Computed values

## PtNi2, (010) film, about 11 Å thick, with Co for the outermost Ni
HISS results
net spin moment: 0.92 μB/atom

## Fe3 Hf4 Mn1 (P4/mmm, #123)
DFT-PBEsol results
net spin moment: 0.03 μB/atom

## In8Se, (100) film, about 11 Å thick, with Fe for the outermost In
HISS results
net spin moment: 0.69 μB/atom

## MnSeF (P3m1), sheet, 1 layer
LDA+U results
net spin moment: 1.36 μB/atom

## O2 Pr2 Te1 (I4/mmm, #139)
MS-B86bl results
net spin moment: 0.80 μB/atom

## Ca1 Co3 Mg1 O8 (Cm, #8)
DFT-PBEsol results
net spin moment: 0.23 μB/atom

## Au1 C2 Cr4 Ga1 (P-6m2, #187), (11-20)-oriented surface, 5.7 Å thick film
DFT-HSE06 results
net spin moment: 1.33 μB/atom

## Co2 Ni2 Ru1 (C2/m, #12), (100)-oriented surface, 7.2 Å thick film
AM05 results
net spin moment: 0.89 μB/atom

## Co2 Ge1 (P4/nmm, #129), (001)-oriented surface, 5.8 Å thick film
r2SCAN+rVV10 results
net spin moment: 0.85 μB/atom

## Mn2 Ni9 Pt1 (P-3m1, #164), (0001)-oriented surface, 12.3 Å thick film
DFT-r2SCAN results
net spin moment: 1.17 μB/atom

## O4 V1 Yb1 (I4₁/amd, #141)
HISS results
net spin moment: 0.17 μB/atom

## CsCl-type DyCd
LDA+U results
net spin moment: 2.40 μB/atom

## Bi1 Br1 Mn1 S2 (C2/m, #12)
DFT-PBEsol results
remark: not the ground state
net spin moment: 1.00 μB/atom

## Mn1 Pd2 Pt2 Zn3 (Pmmm, #47)
HISS results
net spin moment: 0.61 μB/atom

## O2 Rb1 Tm1 (R-3m, #166)
PBEsol+SOC results
net spin moment: 0.46 μB/atom

## B20 MnSi, (001)-oriented surface, 6.7 Å thick film
DFT-PBEsol results
net spin moment: 0.85 μB/atom

## Bi1 O3 V1 (Pnma, #62), (100)-oriented surface, 11.2 Å thick film
r2SCAN+rVV10 results
net spin moment: 0.40 μB/atom

## InCrO2 (R-3m), (11-20) surface, 4.5 Å film
DFT-HSE06 results
net spin moment: 0.75 μB/atom

## Co3 Hf1 Zr2 (P-3m1, #164), (10-10)-oriented surface, 7.7 Å thick film
DFT-PBEsol results
remark: doubtful
net spin moment: 0.00 μB/atom

## PtFeO2 (R-3m), (11-20) surface, 5.6 Å film
DFT-PBEsol results
net spin moment: 0.55 μB/atom

## As1 Dy1 O1 Ru1 (P4/nmm, #129)
DFT-r2SCAN results
net spin moment: 1.23 μB/atom

## W2Fe3Si (P63/mmc), (10-10) surface, 8.1 Å film
DFT-PBEsol results
net spin moment: 0.76 μB/atom

## CoNi2Cu3 (Pm)
DFT-HSE06 results
net spin moment: 0.61 μB/atom

## Ba2 Ni1 Rh1 (R3m, #160), (11-20)-oriented surface, 8.5 Å thick film
DFT-HSE06 results
net spin moment: 0.26 μB/atom

## RuRh3Co5 (Fmm2)
DFT-r2SCAN results
net spin moment: 1.50 μB/atom

## Ba1 Co1 O3 (Cmcm, #63), (010)-oriented surface, 9.6 Å thick film
r2SCAN+rVV10 results
net spin moment: 0.60 μB/atom

## Cu2 In1 Nd1 (Fm-3m, #225)
MS-B86bl results
net spin moment: 0.84 μB/atom

## Ca1 Fe2 P1 Si1, film with its surfaces parallel to the (100) planes, approx. thickness 8 Å, Sr instead of the outermost Ca
DFT-HSE06 results
net spin moment: 1.00 μB/atom

## Fe2 Ni1 W1 (I-4m2, #119), (100)-oriented surface, 5.4 Å thick film
DFT-HSE06 results
net spin moment: 1.27 μB/atom

## Fe2PtNi (I-4m2)
DFT-PBEsol results
net spin moment: 1.63 μB/atom

## Co3Si (I4/mcm), (101) surface, 8.0 Å film
DFT-r2SCAN results
net spin moment: 1.10 μB/atom

## Fe2 Mn2 Ni1 Pd2 (I4mm, #107)
DFT-HSE06 results
net spin moment: 2.07 μB/atom